Computed values

Crystal & Space group & System & Method & Remark & Result \\
\hline
Mo2NbZrGe2 & Pmn21 & - & TASK & - & D(E) averaged from about 0.4 eV below to about 0.4 eV above E_F 0.548 states/eV per atom \\
AlZn2Ca4 & R-3m & - & TM & - & D(E) averaged from about 0.4 eV below to about 0.4 eV above E_F 0.671 states/eV per atom \\
RuN2 & Pnnm & - & PBEsol+SOC & - & D(E) averaged from about 0.4 eV below to about 0.4 eV above E_F 0.527 states/eV per atom \\
Pb2AgCuNi4 & Pmm2 & 1 + 1 superlattice & DFT (PBEsol) & - & mean atomic volume 14 Å³/atom \\
TiPtSi2 & Cmcm & - & DFT-LDA & doubtful: it includes the strain energy of another functional's geometry & enthalpy of formation -0.7 eV/atom \\
Hf2CrCd & P4/mmm & - & PBEsol+DMFT & - & largest local d moment surviving at long times in the paramagnet 0.457 μB; largest instantaneous d-shell moment m_inst 1.934 μB; quasiparticle mass enhancement factor m*/m_b 1.213 \\
Pt2SnZrS2Se6 & Pm & 2 + 2 superlattice & rev-vdW-DF2 & - & mean atomic volume 23 Å³/atom \\
AuPd4 & Immm & - & HSE06 hybrid DFT & doubtful: it includes the strain energy of another functional's geometry & enthalpy of formation 0.0 eV/atom \\
Pd4AlHfCd2 & P4/nmm & 2 + 2 superlattice & optB86b-vdW & - & D(E) averaged from about 0.4 eV below to about 0.4 eV above E_F 0.471 states/eV per atom \\
Pd6CoZn & P-3m1 & 2 + 2 superlattice & optPBE-vdW & - & magnetization M 0.4 μ_B/atom \\
ScSbIn2O6 & R3 & 2 + 2 superlattice & OFR2 & - & enthalpy of formation -2.0 eV/atom \\
LaCuAuGaGe & Imm2 & 3 + 3 superlattice & r2SCAN meta-GGA & - & avg. distance from Ga to its 5 NNs 2.538 angstrom \\